Calculated properties

1. W7Ta (space group Im-3m), Br_{i} defect: r2SCAN meta-GGA relaxation volume of one Br interstitial 27.3 Å³, total magnetic moment of the cell with one extra Br atom relative to the pristine cell 0.00 μ_B
2. ordered Mg0.5Cd0.5O (space group R-3m), Br_{i} defect: r2SCAN meta-GGA (remark: with one O atom pushed out of its site) relaxation volume of one Br interstitial 38.8 Å³
3. orthorhombic LaInO3 (space group Pnma), interstitial Br: r2SCAN meta-GGA (remark: with one O atom pushed out of its site) relaxation volume of one Br interstitial 27.6 Å³
4. MgRu2O6 (space group P42/mnm), interstitial Br: r2SCAN meta-GGA relaxation volume of one Br interstitial 14.3 Å³, total magnetic moment of the cell with one extra Br atom relative to the pristine cell 0.00 μ_B